Calculated properties

Task: estimate the r2SCAN result for the (10-11) surface of CaCu5-type YCu5 (outermost layer half a plane of Cu, subsurface YCu2).
Answer: work function φ 3.68 eV

Task: estimate the r2SCAN with HSE06 band edges result for the point defect O_i in CaFe2O4-type MgAl2O4 (growth conditions giving the lowest defect formation energy) (remark: further charges may be stable).
Answer: formation energy in the +2 charge state with the Fermi level at the valence band maximum 2.83 eV, formation energy in the +1 charge state with the Fermi level at the valence band maximum 3.08 eV, formation energy in the 0 charge state with the Fermi level at the valence band maximum 3.53 eV, formation energy in the -1 charge state with the Fermi level at the valence band maximum 7.71 eV and formation energy in the -2 charge state with the Fermi level at the valence band maximum 11.78 eV

Task: estimate the r2SCAN+rVV10 with HSE06 band edges result for the point defect P_In in In2AsP (P-4m2).
Answer: number of singly occupied orbitals in the +2 charge state 0.00, number of singly occupied orbitals in the +1 charge state 1 and number of singly occupied orbitals in the 0 charge state 0.00

Task: estimate the r2SCAN result for the (11-1) surface of LuBiO3 (C2/c) (outermost layer O, subsurface BiO, from the bulk band edges).
Answer: IP 7.03 eV

Q: What does r2SCAN give for the point defect Va_O^× in Ba2Zn2As2O (P6_3/mmc) (μ_O at the O-rich limit)?
A: The E_f (unrelaxed) is 4.63 eV and the total magnetic moment change ΔM is 0.0 Bohr magnetons.

Task: estimate the r2SCAN+rVV10 with HSE06 band edges result for Sb on In's site in In2AlSb3 (I-4m2).
Answer: (+2/+1) double donor level above the valence band 0.16 eV, (+2/+1) double donor level below the conduction band 0.78 eV, (+1/0) donor level above the valence band 0.54 eV and (+1/0) donor level below the conduction band 0.40 eV

Q: What does r2SCAN give for the (103) surface of SrRu2P2 (I4/mmm) (outermost layer Ru, subsurface P)?
A: The specific surface energy is 1.32 J/m2.

Q: What does PBE0 give for a C_N-Mg_Al pair in wurtzite AlN?
A: The (0/-1) acceptor level above the valence band is 1.64 eV and the (-1/-2) double acceptor level above the valence band is 3.45 eV.

Q: What does r2SCAN+rVV10 with HSE06 band edges give for the point defect Va_P in Sr3In2P4 (Pnnm) (Wyckoff position 4g (0.24, 0.57, 0))?
A: The number of singly occupied orbitals in the +1 charge state is 0.00, the number of singly occupied orbitals in the 0 charge state is 1 and the number of singly occupied orbitals in the -1 charge state is 0.00.

Q: What does r2SCAN give for the (111) surface of C15 GdFe2 (Fd-3m) (ending in Fe over Gd and, on the other side, ending in Gd over 3 Fe)?
A: The mean E_surf is 1.53 J/m2 and the directionally averaged mean tensile surface stress f is 2.5 N/m.

Task: estimate the r2SCAN+rVV10 with HSE06 band edges result for the point defect Va_Cl in ThCl4 (I4_1/amd) (growth conditions giving the lowest defect formation energy) (remark: further charges may be stable).
Answer: energy of defect formation with the Fermi level at the gap centre -0.54 eV

Q: What does HSE06 give for a Sr_Zr-Y_Zr pair in m-ZrO2 (remark: the host may rearrange around Sr_Zr–Y_Zr(-1))?
A: The metastable (-1/-2) double acceptor level above the valence band is 2.19 eV and the metastable (-1/-2) double acceptor level below the conduction band is 3.01 eV.